MgZrNi2 (space group P4/mmm), P4/mmm order with 33% unlike pairs / PET-OMat-S (machine-learned potential) / atomic volume: 15.7 Å³/atom
monoclinic Ag₂Ba₂SSe₄Zr (space group Cm, monoclinic) / PET-OMAD-S (machine-learned potential) / atomic volume: 25.3 Å³/atom